{"formula": "MgCdZn₃S₅", "sg": "R3m", "case": "uniaxial strain ε = -1% along [1-100]", "xc": "DFT (PBEsol)", "strain energy per atom [meV atom⁻¹]": 0.468, "uniaxial stress (tension positive) [GPa]": -0.710}
{"formula": "A15 V₃Au", "case": "(001) in-plane biaxial strain of +2.4%", "xc": "r2SCAN+SOC", "strain energy per atom [meV atom⁻¹]": 20.59, "mean biaxial stress (tension positive) [GPa]": 9.265}